tetradymite-type Bi2Te2Se was studied in strained cells' stresses (r²SCAN+rVV10), where its longitudinal modulus, as AMSET was given it equals 54 GPa. Sc4GeTe3 (P2/c, monoclinic) was studied in isotropic Eliashberg theory in r²SCAN, where its superconducting temperature by isotropic Eliashberg theory in r2SCAN equals 0.0 K. Ti2NbC (C2/m, monoclinic) was studied in DFT (r2SCAN), where its net magnetic moment equals 0.00 μB/atom. Hf2Zn (I4/mmm, tetragonal) was studied in the bands' velocities (r²SCAN, with PBEsol's spin-orbit correction), where its plasma energy in r2SCAN, with any correction for spin-orbit coupling equals 4.21 eV. Tm6Pd2Al (Immm, orthorhombic) was studied in DFT (r2SCAN), where its mean ε2 of the transitions between bands from 800 to 2500 nm equals 41.7, its mean absorption of a small sphere in water from 700 to 1350 nm equals 5.1 μm² per μm³ and its mean absorption of a small sphere in water from 400 to 700 nm equals 20.2 μm² per μm³. the Ta3AlB8(0001) surface (P6/mmm, hexagonal) was studied in DFT (r2SCAN), where its work function equals 4.70 eV. TlTa3O9 (P21/m, monoclinic) was studied in DFT (r2SCAN), where its net magnetic moment equals 0.00 μB/atom. Within r²SCAN, intrinsic part, bands filled at 300 K, Bi3O3Se (R-3, rhombohedral) is found to have a spin Hall conductivity in r2SCAN with the spin along its own flow of 292 ħ/e S/cm and a spin Hall conductivity in r2SCAN of 68 ħ/e S/cm. Within r²SCANh, La4Ga2O9 (P21/c, monoclinic) is found to have an electronic permittivity of 3.56, a lowest optical vibration at Γ of 66 cm⁻¹ and a highest vibration at Γ, with the longitudinal shift of 787 cm⁻¹. Within DFT (r2SCAN), the YAgSb2(111) surface (P4/nmm, tetragonal) is found to have a surface energy of 0.76 J/m2. Ti3C2N (P-3m1, trigonal) was studied in r²SCAN, from the Fermi surface, where its mean plasma frequency equals 5.04 eV. Within DFT (r2SCAN), Sc10Ga3Sb3 (P-62m, hexagonal) (remark: the magnetic order is undecided) is found to have a net magnetic moment of 0.05 μB/atom. Te3Se (C2/m, monoclinic) was studied in r²SCAN+rVV10, where its volume equals 29.6 Å³/atom. Ba3Hg4Pb7 (C2/m, monoclinic) was studied in phonons alone in r²SCAN, at 300 K, where its mean free path of electrons at 300 K in r2SCAN equals 2.8 nm. Within r²SCANh, Ti2SnO6 (P42/mnm, tetragonal) is found to have a computed band gap of 3.01 eV. Within DFT (r2SCAN), the (211) surface of RuCu2Al7 (P4/mnc) is found to have a surface energy of 1.52 J/m2.